Calculated properties

crystal & space group & case & method & remark & highest zone-center phonon frequency [cm⁻¹] \\
\hline
SrGeNb2O8 & C2/m & -3% biaxial strain in the (001) plane, other dimensions held & PET-OMAD-S (machine-learned potential) & without LO-TO splitting & 897 \\